Calculations on a neutral Ge vacancy (next to 3 Pd and 6 Ti) in TiPdGe (space group P31m) (27-atom cell) with GGA-PBE yield an average outward movement of the atoms coordinating the defect site of -0.061 Å and a greatest distance moved by any host atom of 0.632 Å.

Calculations on a neutral nickel vacancy defect (VNi) in PdNiGe (space group No. 129) (relative to the pure elements, supercell of 24 atoms) with PET-OMat-S (machine-learned potential) yield a defect formation energy of 0.97 eV.

Calculations on Ga substituting for Al in Al2Cu (space group P-3m1) (1 in 18) with PET-MAD-S 1.6 (machine-learned potential) yield a ΔE_sub of 0.16 eV.

Calculations on Si6GeC3Sn2 (space group Cm) with RPBE (remark: doubtful: it includes the strain energy of another functional's geometry) yield an enthalpy of formation of 0.38 eV per atom.

With vdW-DF-cx, we obtain for a two-dimensional structure of ordered InSe0.5S0.5 (remark: doubtful) a valence band maximum below the vacuum level of 6.30 eV.

With GGA-PBEsol, we obtain for substitutional gold (AuAg) (site 2 of 2) in 4H-Ag (space group No. 194) (2.78% Au doping) a unit-cell parameter a of 2.868 Å, a lattice parameter c of 9.361 Å, an avg. dopant–NN distance (12 neighbors) of 2.870 Å and an atomic volume change ΔΩ/Ω0 of 0.015 %.

Calculations on a two-dimensional structure of Bi2O2ClBr (space group No. 11) (layer count 1) with PBE+D3(BJ) yield a mean nearest-neighbour distance of 2.594 Å, a vertical height h between the lowest and highest atoms of 5.790 Å, a unit-cell parameter a of 3.891 Å and a b of 7.775 Å.

Calculations on a (11-20)-oriented WC-type WN surface (8.6 Å thin film) with r²SCAN yield an average DOS within approximately ±0.2 eV of the Fermi level of 0.454 states/eV per atom.